Simulation summary

With DFT (r2SCAN), we obtain for CP2Ti6 (space group C2/m, no. 12) a compression modulus of 165 GPa.
With DFT (r2SCAN), we obtain for AlNi2P (space group P2_1/c, no. 14) a nearest-neighbour Ni–P distance of 2.22 Å and a nearest-neighbour Ni–Al distance of 2.38 Å.